PBE0-D3(BJ) predicts that the gas-phase reaction Ru(CH3)Cp(CO)2 → RuCp(CO)2 + CH3 (remark: not checked against measurements) has a ΔHr(T = 298 K) of 225.6 kJ mol⁻¹ and a ΔrS at 298 K, 1 bar of 165 J/(mol K).
r2SCAN-D4//PBE0-D3(BJ) gives the gas-phase reaction Bi(NEtMe)3 → Bi(NHMe)(NEtMe)2 + C2H4 (remark: not checked against measurements) a 298 K reaction enthalpy of 86.4 kJ mol⁻¹.
PBE0-D3(BJ) gives the gas-phase reaction SiBr2I2 → SiBr2 + I2 (remark: not checked against measurements) a ΔHr(T = 298 K) of 285.8 kJ mol⁻¹ and a ΔrS at 298 K, 1 bar of 161 J/(mol K).
r2SCAN-D4//PBE0-D3(BJ) gives the gas-phase reaction SiClI3 → SiClI + I2 (remark: not checked against measurements) a ΔHr(T = 298 K) of 289.9 kJ mol⁻¹.
ωB97M-V//ωB97X-D3(BJ) predicts that MoO2F2 + AlH(CH3)2 → MoH(O)2F + Al(CH3)2F (gas-phase ligand exchange) (remark: not checked against measurements) has a ΔHr(T = 298 K) of -74.6 kJ mol⁻¹, a ΔG_rxn (100 °C, 1 bar) of -78.5 kJ mol⁻¹, a ΔG_rxn (200 °C, 1 bar) of -79.4 kJ mol⁻¹, a ΔG_rxn (300 °C, 1 bar) of -80.3 kJ mol⁻¹ and a ΔG_rxn (400 °C, 1 bar) of -81.2 kJ mol⁻¹.
ωB97M-V//ωB97X-D3(BJ) predicts that gas-phase ligand exchange between Si(CH3)3(N(CH3)2) and AlCl3 to give SiCl(CH3)2(N(CH3)2) and Al(CH3)Cl2 (remark: not checked against measurements) has a ΔHr(T = 298 K) of 14.6 kJ mol⁻¹, a ΔG_rxn (100 °C, 1 bar) of 9.2 kJ mol⁻¹, a ΔG_rxn (200 °C, 1 bar) of 8.1 kJ mol⁻¹, a ΔG_rxn (300 °C, 1 bar) of 7.1 kJ mol⁻¹ and a ΔG_rxn (400 °C, 1 bar) of 6.1 kJ mol⁻¹.
ωB97M(2)//PBE0-D3(BJ) predicts that the gas-phase reaction WCp2H2 + NH3 → WCp2H(NH2) + H2 (remark: not checked against measurements) has a 298 K reaction enthalpy of 66.5 kJ mol⁻¹.
ωB97M-V//ωB97X-D3(BJ) gives the homogeneous gas reaction CuI + SiH2 → Cu(SiH2I) (bond insertion) (remark: this method missed its lab check on transition metals' reaction enthalpies) a ΔHr(T = 298 K) of -199.1 kJ mol⁻¹, a ΔG_rxn (100 °C, 1 bar) of -147.7 kJ mol⁻¹, a ΔG_rxn (200 °C, 1 bar) of -133.6 kJ mol⁻¹, a ΔG_rxn (300 °C, 1 bar) of -119.5 kJ mol⁻¹ and a ΔG_rxn (400 °C, 1 bar) of -105.6 kJ mol⁻¹.
RPBE//PBE0-D3(BJ) predicts that the gas-phase reaction HMe-amd → CH3NC(CH3)NCH2 + H2 (HMe-amd: N,N'-dimethylacetamidine) (remark: not checked against measurements) has a ΔHr(T = 298 K) of 110.7 kJ mol⁻¹.
r2SCAN-D4//PBE0-D3(BJ) predicts that the gas-phase reaction CH3CHCHCCH → CH3CHCCCH + H (remark: not checked against measurements) has a ΔHr(T = 298 K) of 386.6 kJ mol⁻¹.
PBE0-D3(BJ)//ωB97X-D3(BJ) gives the gas-phase addition WO2Cl2 + HI → WO(OH)Cl2I (remark: not checked against measurements) a ΔHr(T = 298 K) of -37.3 kJ mol⁻¹.
PBE0-D3(BJ) gives the gas-phase reaction Al(EtCp)Cl2 → Al(cyclo[C(CH2)CHCHCHCH])Cl2 + CH3 (remark: not checked against measurements) a ΔHr(T = 298 K) of 325.8 kJ mol⁻¹ and a ΔrS at 298 K, 1 bar of 170 J/(mol K).
r2SCAN-D4//PBE0-D3(BJ) predicts that the gas-phase reaction Co(EtCp)2 → Co(EtCp)(CH3) + cyclo[C(CH2)CHCHCHCH] (remark: not checked against measurements; a ground state's spin is unsure) has a ΔHr(T = 298 K) of 295.7 kJ mol⁻¹.
CCSD(T)//PBE0-D3(BJ) predicts that the gas-phase reaction CH3NHCHCH2 → CH3NH2 + C2H2 (remark: not checked against measurements) has a ΔHr(T = 298 K) of 150.3 kJ mol⁻¹.
ωB97M-V//ωB97X-D3(BJ) predicts that the gas-phase formation of Ir(HCOO)(CO)3 and HCl from IrCl(CO)3 and HCOOH by protonolysis (remark: this method missed its lab check on transition metals' reaction enthalpies) has a ΔHr(T = 298 K) of 42.6 kJ mol⁻¹, a ΔG_rxn (100 °C, 1 bar) of 52.4 kJ mol⁻¹, a ΔG_rxn (200 °C, 1 bar) of 54.9 kJ mol⁻¹, a ΔG_rxn (300 °C, 1 bar) of 57.3 kJ mol⁻¹ and a ΔG_rxn (400 °C, 1 bar) of 59.6 kJ mol⁻¹.
ωB97M-V//PBE0-D3(BJ) gives the gas-phase reaction Ga(OtBu) → Ga(OH) + Me2C=CH2 (remark: not checked against measurements) a 298 K reaction enthalpy of 57.7 kJ mol⁻¹, a Gibbs free energy of reaction at 298 K and 1 bar of 10 kJ mol⁻¹, a Gibbs free energy of reaction at 500 K and 1 bar of -25 kJ mol⁻¹ and a Gibbs free energy of reaction at 700 K and 1 bar of -60 kJ mol⁻¹.
r2SCAN-D4//ωB97X-D3(BJ) predicts that gas-phase silyl group transfer between Ti(CH3)Cl3 and Si2H6 producing Ti(SiH3)Cl3 and SiH3CH3 (remark: not checked against measurements) has a ΔHr(T = 298 K) of 12.3 kJ mol⁻¹.
r2SCAN-D4//PBE0-D3(BJ) predicts that the gas-phase reaction SiI3OCH(CH2N(CH3)2)(CH3) → SiI2OCH(CH2N(CH3)2)(CH3) + I has a ΔHr(T = 298 K) of 234.9 kJ mol⁻¹.
PBE0-D3(BJ) gives the gas-phase reaction Zn(NEtMe)2 + NH3 → Zn(NH2)(NEtMe) + HNEtMe (remark: not checked against measurements) a 298 K reaction enthalpy of -2.1 kJ mol⁻¹ and a molar reaction entropy Δ_rS_m at 298 K and 1 bar of 32 J/(mol K).
RPBE//PBE0-D3(BJ) predicts that the gas-phase reaction Ir(Me-amd)(CO)2 → Ir(CO)2 + Me-amd (Me-amd: N,N'-dimethylacetamidinate) (remark: not checked against measurements; spin-orbit coupling is treated only roughly) has a ΔHr(T = 298 K) of 356.9 kJ mol⁻¹.
r2SCAN+rVV10//PBE0-D3(BJ) predicts that the gas-phase reaction CH3CH(CH3)NCHCHO → CH3CHNCHCHO + CH3 has a ΔHr(T = 298 K) of 248.3 kJ mol⁻¹.
ωB97M-V//ωB97X-D3(BJ) predicts that gas-phase silyl group transfer between NbCl5 and SiH2Cl2 producing Nb(SiHCl2)Cl4 and HCl (remark: not checked against measurements) has a ΔHr(T = 298 K) of 82.5 kJ mol⁻¹, a ΔG_rxn (100 °C, 1 bar) of 86.1 kJ mol⁻¹, a ΔG_rxn (200 °C, 1 bar) of 87.5 kJ mol⁻¹, a ΔG_rxn (300 °C, 1 bar) of 88.7 kJ mol⁻¹ and a ΔG_rxn (400 °C, 1 bar) of 89.9 kJ mol⁻¹.
r2SCAN-D4//PBE0-D3(BJ) predicts that the gas-phase reaction Ba(hfac)2 + H2O → Ba(OH)(hfac) + Hhfac (hfac: hexafluoroacetylacetonato) (remark: not checked against measurements) has a 298 K reaction enthalpy of 128.4 kJ mol⁻¹.
ωB97M(2)//PBE0-D3(BJ) predicts that the gas-phase reaction Te(iBu)2 → TeH(iBu) + Me2C=CH2 (remark: not checked against measurements) has a 298 K reaction enthalpy of 82.7 kJ mol⁻¹.
PW6B95-D3(BJ)//ωB97X-D3(BJ) gives the gas-phase addition RuOF4 + NH3 → Ru(NH2)(OH)F4 (remark: not checked against measurements; spin-contaminated) a ΔHr(T = 298 K) of -19.8 kJ mol⁻¹.
PBE0-D3(BJ) gives the gas-phase reaction HfF4 + NH3 → HfF3(NH2) + HF (remark: not checked against measurements) a 298 K reaction enthalpy of 101.6 kJ mol⁻¹ and a molar reaction entropy Δ_rS_m at 298 K and 1 bar of 27 J/(mol K).
r2SCAN-D4//PBE0-D3(BJ) gives the gas-phase reaction Hf(OtBu)4 + HF → HfF(OtBu)3 + tBuOH (remark: not checked against measurements) a 298 K reaction enthalpy of -47.3 kJ mol⁻¹.
r2SCAN-D4//ωB97X-D3(BJ) gives SiCl4 + SiH3N(CH3)2 → SiCl3N(CH3)2 + SiH3Cl (gas-phase ligand exchange) (remark: not checked against measurements) a ΔHr(T = 298 K) of -30.3 kJ mol⁻¹.
optB88-vdW//PBE0-D3(BJ) predicts that the gas-phase reaction cyclo[C(CH3)(SiH3)CHCHCHCH] → cyclo[C(CH2)CHCHCHCH] + SiH4 (remark: not checked against measurements) has a ΔHr(T = 298 K) of 99.5 kJ mol⁻¹.
CCSD(T)//ωB97X-D3(BJ) predicts that gas-phase silyl group transfer between Al(CH3)2Cl and SiH4 producing Al(SiH3)(CH3)Cl and CH4 (remark: not checked against measurements) has a ΔHr(T = 298 K) of 0.8 kJ mol⁻¹.
PBE0-D3(BJ)//ωB97X-D3(BJ) predicts that the gas-phase ligand exchange SiH2Cl2 + Al(N(CH3)2)3 → SiH2ClN(CH3)2 + Al(N(CH3)2)2Cl (remark: not checked against measurements) has a ΔHr(T = 298 K) of -61.5 kJ mol⁻¹.
r2SCAN-D4//PBE0-D3(BJ) predicts that the gas-phase reaction SiMe(NMe2)3 + NH3 → Si(NH2)(NMe2)3 + CH4 has a 298 K reaction enthalpy of -68.7 kJ mol⁻¹.